First-principles data

Task: estimate the DFT-r2SCAN result for double perovskite Ba2TmNbO6.
Answer: ⟨q_Bader⟩(Ba) 1.59 e, ⟨q_Bader⟩(Tm) 2.17 e, ⟨q_Bader⟩(Nb) 2.86 e and ⟨q_Bader⟩(O) -1.37 e

Q: What does r²SCAN+rVV10 give for tetragonal Br5 Cs4 In1 (space group #79)?
A: The Cs 5p orbital occupancy per atom is 6.0, the occupied Cs 5p band center relative to the valence band maximum is -7.62 eV, the In 5s orbital occupancy per atom is 1.9, the occupied In 5s band center relative to the valence band maximum is -2.35 eV, the In 5p orbital occupancy per atom is 0.9 and the Br 4p orbital occupancy per atom is 5.7.

Task: estimate the DFT-r2SCAN result for orthorhombic Fe2 Ni1 Pt6 (space group #69).
Answer: average Bader volume of Fe 9.3 Å³, average Bader volume of Ni 10.0 Å³ and average Bader volume of Pt 16.6 Å³

Q: What does r²SCAN+rVV10 give for triclinic C21H16O2S (space group #1)?
A: The E(VB) − E(VB−1) is 0.02 eV.